Calculated properties

| crystal | symmetry | system | functional | formation enthalpy [eV atom⁻¹] |
|---|---|---|---|---|
| La2NbO5 | P4/m | - | r2SCAN meta-GGA | -3.4 |
| CaBiGaB2O7 | Cmm2 | - | r2SCAN meta-GGA | -2.4 |
| HfFe2Pd5 | I4/mmm | - | r2SCAN meta-GGA | -0.5 |
| Ga2SiO3 | P-1 | - | r2SCAN meta-GGA | -2.0 |
| Fe3Sb2O4Br4 | Cmce | - | r²SCAN+U+rVV10 | -1.2 |
| Pt2ZrSe4 | P-3m1 | no spin | r²SCAN+rVV10 | -0.7 |
| NbNi3P3 | Amm2 | - | r²SCAN+rVV10 | -0.7 |
| La3Cu3MnO7 | R3m | - | r²SCAN+U | -2.5 |
| Mg7Mn5V4O16 | R3m | - | r²SCAN+U | -2.5 |
| SnVO$_{3}$F | No. 15 | - | r²SCAN+rVV10 | -2.4 |
| Ca$_{3}$CSe | No. 8 | - | r2SCAN meta-GGA | -0.9 |
| Zr3Bi5 | P6/mmm | no spin | r²SCAN+rVV10 | -0.1 |